Computed values

When Ba1 Cu1 F7 Zn1 in No. 14 is calculated with r²SCAN, the maximum spin moment within an atomic sphere is 1.20 μ_B and the energy change from the most favourable altermagnetic order to the most favourable competing order is -2.2 meV per magnetic atom.